isolated slab of 6 cation layers cleaved from bulk rutile TiO2 (P42/mnm) along the (100) plane, (2×2) surface cell, 2 extra O in peroxide form per face per 54 Å² / one-shot HSE06 on r2SCAN+rVV10 orbitals and geometries (remark: not checked against measurements; these methods wrongly put other TiO2 phases below rutile) / energy relative to bulk rutile (P42/mnm) and isolated O2 at 0 K 318.2 meV per cation